First-principles data

K2PdO2 [Immm] was studied in DFT-r2SCAN, where its main component Vzz of the EFG tensor at K equals 1.58 ×10²¹ V/m², its EFG asymmetry parameter η at the K site equals 0.42, its magnitude of e²qQ/h at the K site equals 2.30 MHz, its K NQR frequency ν_NQR (highest line) equals 1.19 MHz, its main component Vzz of the EFG tensor at O equals -8.30 ×10²¹ V/m² and its EFG asymmetry parameter η at the O site equals 0.60.